Simulation summary

[DFT-r2SCAN] Zr2Sn, (100)-oriented film, approximately 8 Å thick, with Ge on the outermost Sn sites: density of states within about 0.2 eV of the Fermi level = 1.121 states/eV per atom
[DFT-HSE06] Pt4Ni5, (100)-oriented film, approximately 8 Å thick, {110} in cubic notation, with cobalt replacing the outermost nickel (remark: doubtful: the cells may be in different spin or electronic states, so their differences needn't come from the stated change): density of states within about 0.2 eV of the Fermi level = 0.273 states/eV per atom, spin polarisation near the Fermi level = -9.91 %, largest spin moment on one atom = 2.337 μB
[DFT-PBEsol] TiPtPdAu (I-4m2): density of states within about 0.2 eV of the Fermi level = 0.392 states/eV per atom, mean Fermi velocity = 4.819 10⁵ m/s, shear modulus (Hill average) = 87.79 GPa, Young's modulus (Hill average) = 232.2 GPa, elastic constant C11 = 281.5 GPa, elastic constant C12 = 189.9 GPa
[SG4] tetragonal BaRhPtIn2 (100) surface (P4/nmm), 9.3 Å thick: density of states within about 0.2 eV of the Fermi level = 0.440 states/eV per atom
[DFT-r2SCAN] orthorhombic Pt2GeSi (100) surface (Pmc2_1), 9.1 Å thick: density of states within about 0.2 eV of the Fermi level = 0.347 states/eV per atom
[DFT-PBEsol] tetragonal CaZn2Si2 (100) surface (I4/mmm), 4.2 Å thick (remark: doubtful): density of states within about 0.2 eV of the Fermi level = 0.452 states/eV per atom
[DFT (LDA)] La5Se4S (I4/mmm), (110) surface, 9.0 Å film (remark: doubtful): density of states within about 0.2 eV of the Fermi level = 0.404 states/eV per atom
[DFT-PBEsol] rhombohedral Sc2SiSe (11-20) surface (R-3m), 5.7 Å thick: density of states within about 0.2 eV of the Fermi level = 0.925 states/eV per atom
[DFT-PBEsol] hexagonal LaRhGa (11-20) surface (P6_3/mmc), 4.4 Å thick (remark: doubtful): density of states within about 0.2 eV of the Fermi level = 0.744 states/eV per atom
[v2-sregTM] rhombohedral SrZrPI (11-20) surface (R3m), 4.0 Å thick: density of states within about 0.2 eV of the Fermi level = 1.034 states/eV per atom
[DFT-r2SCAN] Y2C, (001)-oriented film, approximately 8 Å thick, with Sc on the outermost Y sites: density of states within about 0.2 eV of the Fermi level = 0.634 states/eV per atom
[DFT-PBEsol] tetragonal FePt2 (001) surface (I4_1/amd), 11.5 Å thick: density of states within about 0.2 eV of the Fermi level = 0.918 states/eV per atom, largest spin moment on one atom = 3.321 μB
[DFT-PBEsol] Pt2Sn5, (10-11)-oriented film, approximately 8 Å thick, with Pb on the outermost Sn sites: density of states within about 0.2 eV of the Fermi level = 0.410 states/eV per atom
[HISS] NiCuIn4, (101)-oriented film, approximately 7 Å thick, {111} in cubic notation, with aluminum replacing the outermost indium: density of states within about 0.2 eV of the Fermi level = 0.223 states/eV per atom
[r2SCAN+rVV10] monoclinic NiCu2Sn4 (010) surface (C2/m), 10.3 Å thick: density of states within about 0.2 eV of the Fermi level = 0.388 states/eV per atom
[rVV10] ScHCl (R-3m): density of states within about 0.2 eV of the Fermi level = 0.222 states/eV per atom